First-principles data

| Compound | Case | Theory | Remark | Base-10 logarithm of the desorption rate constant in s⁻¹ at 200 °C | Base-10 logarithm of the desorption rate constant in s⁻¹ at 300 °C | Base-10 logarithm of the desorption rate constant in s⁻¹ at 400 °C |
|---|---|---|---|---|---|---|
| Mo(321) with adsorbed MoCl₄ | - | detailed balance with unit sticking on optB88-vdW//rev-vdW-DF2 | the same calculation in rev-vdW-DF2 missed its lab check on binding energies; some starts fell apart, so it may be short-lived | -44.1 | -33.3 | -25.8 |
| Al(acac)(CH₃)₂* on Ru(101̄1) | acac: acetylacetonate | detailed balance with unit sticking on r2SCAN+rVV10//rev-vdW-DF2 | the same calculation in rev-vdW-DF2 missed its lab check on binding energies | -17.5 | -10.7 | -6.0 |
| H₂* on Si-terminated C54-TiSi₂(111) | - | detailed balance with unit sticking on rev-vdW-DF2 | this method missed its lab check on binding energies | 11.3 | 11.2 | 11.2 |
| Al(C2H5)2Cp adsorbed on Al-terminated Al3Ta(110) | - | detailed balance with unit sticking on optB88-vdW//rev-vdW-DF2 | the same calculation in rev-vdW-DF2 missed its lab check on binding energies; some starts fell apart, so it may be short-lived | 7.9 | 9.6 | 10.8 |
| Rh(111) with adsorbed RhCl₃ | - | detailed balance with unit sticking on optB88-vdW//rev-vdW-DF2 | the same calculation in rev-vdW-DF2 missed its lab check on binding energies; some starts fell apart, so it may be short-lived | -33.6 | -24.7 | -18.5 |
| Al/Ir-terminated IrAl(110) with adsorbed AlF₂I | - | detailed balance with unit sticking on optB88-vdW//rev-vdW-DF2 | the same calculation in rev-vdW-DF2 missed its lab check on binding energies; a pose with a barely broken bond is lower; some starts fell apart, so it may be short-lived | -9.9 | -5.2 | -1.9 |
| MoOI₂ adsorbed on the Si-terminated (101̄1) surface of hexagonal MoSi₂ | - | detailed balance with unit sticking on optB88-vdW//rev-vdW-DF2 | the same calculation in rev-vdW-DF2 missed its lab check on binding energies | -29.8 | -21.3 | -15.3 |
| Al(CH3CH(CH3)O)(N(CH3)2)2 adsorbed on Al-terminated γ-TiAl(110) | - | detailed balance with unit sticking on rev-vdW-DF2 | this method missed its lab check on binding energies | -10.6 | -5.0 | -1.1 |
| iPr-dad adsorbed on Ni/Si-terminated NiSi(111) | iPr-dad: 1,4-diisopropyl-1,4-diazabutadiene | detailed balance with unit sticking on r2SCAN+rVV10//rev-vdW-DF2 | the same calculation in rev-vdW-DF2 missed its lab check on binding energies; the surface itself rearranges | -21.3 | -14.0 | -8.9 |
| HMe-amd adsorbed on Ni-terminated δ-Ni2Si(100) (axes b < a < c) | HMe-amd: N,N'-dimethylacetamidine | detailed balance with unit sticking on optB88-vdW//rev-vdW-DF2 | the same calculation in rev-vdW-DF2 missed its lab check on binding energies | -1.7 | 1.8 | 4.3 |
| C₂H₆ on Si-terminated MnP-type RhSi(011), axes b < a < c | - | detailed balance with unit sticking on rev-vdW-DF2 | this method missed its lab check on binding energies | 11.6 | 11.9 | 12.1 |